Computed values

We ran r2SCAN+U+rVV10 on triclinic CsSrTiBr6 (No. 1) and found that its closest Ti–Br contact distance is 2.57 Å, its closest Sr–Br contact distance is 3.07 Å and its closest Cs–Br contact distance is 3.43 Å.
When rhombohedral RhIrPd2 (No. 160) is calculated with r²SCAN, the reflectivity for light of wavelength 450 nm is 69 %, the reflectivity for light of wavelength 550 nm is 73 %, the reflectivity for light of wavelength 633 nm is 75 % and the reflectivity for light of wavelength 650 nm is 75 %.
We ran r2SCAN+U+rVV10 on HgNi2I6 (P-31m) and found that its magnetic moment is 0.00 μ_B/atom.
We ran r²SCAN on Cu2Mn3TiS8 (R-3m) and found that its n(S 3p) per atom summed over filled states is 4.8 and its occupied S 3p band centre relative to E_F is -3.83 eV.
When SrCaGaGeN (P21/m) is calculated with r²SCAN, the n(Ge 4p) per atom summed over filled states is 3.6, the occupied Ge 4p band center relative to the valence band maximum is -2.00 eV, the n(N 2p) per atom summed over filled states is 4.6 and the occupied N 2p band center relative to the valence band maximum is -2.79 eV.
When tetragonal TiMn12 (No. 115) is calculated with r²SCAN, the DOS at the Fermi level is 0.44 per eV per atom.
We ran r²SCAN on LaZn6 (Pnma) and found that its n(La 5d) per atom summed over filled states is 3.3, its occupied La 5d band centre relative to E_F is -2.49 eV, its n(La 4f) per atom summed over filled states is 0.2, its occupied La 4f band centre relative to E_F is -1.66 eV, its n(Zn 3d) per atom summed over filled states is 10 and its occupied Zn 3d band centre relative to E_F is -7.70 eV.
We ran r²SCAN on Cr6US8 (R-3) and found that its magnetic moment is 0.00 μ_B/atom.
We ran r2SCAN+SOC on CoNi5Rh4 (C2/m) and found that its magnetocrystalline anisotropy energy per unit volume is 1.19 MJ/m³, its anisotropy energy E_ani is 0.15 meV per magnetic atom, its μ₀H_K is 3.1 T, its magnetic hardness parameter √(K/(μ₀M_s²)) is 1.27, its theoretical maximum energy product is 183 kJ/m³ and its spin-only magnetisation is 0.96 T.
We ran HSE on triclinic SrZr(PO4)2 (No. 2) and found that its theoretical E_g^dir is 6.16 eV and its theoretical band gap with SOC is 6.09 eV.
We ran r²SCAN on orthorhombic Pt2FeAl (No. 47) and found that its n(Pt 5d) per atom summed over filled states is 9.0, its occupied Pt 5d band centre relative to E_F is -4.31 eV, its n(Fe 3d) per atom summed over filled states is 6.5, its occupied Fe 3d band centre relative to E_F is -3.60 eV, its n(Al 3p) per atom summed over filled states is 2.4 and its occupied Al 3p band centre relative to E_F is -5.08 eV.
We ran r2SCAN+rVV10 on C13H11CoNO6 (P-1) and found that its electron effective mass is 24.00 mₑ.